DFT results

r2SCAN+D3(BJ) run on W₃VS₇Se in Pm, neutral missing S atom (site 2 of 7), 24-atom cell finished: density of electronic states g(E) within roughly 0.4 eV on either side of the Fermi level = 0.307 states/eV per atom